First-principles data

Compound	Case	Method	Remark	Electron affinity (EA) from the bulk conduction band minimum, higher-vacuum-level face [eV]	Eea relative to the bulk conduction-band edge (face with the lower vacuum energy) [eV]
free-standing (112) slab of tetragonal (P42/nmc) Hf0.5Zr0.5O2 with 8 cation layers	indexed with a = 3.6 Å, b = 3.6 Å, c = 5.2 Å, Hf and Zr on alternating planes, each surface with 1 × (2 F in place of one O) per 37 Å²	one-shot HSE06 on r2SCAN+rVV10 orbitals and geometries	not checked against measurements; it may have no barrier to the lower form; only metastable; the k-mesh can miss a band edge	3.77	3.55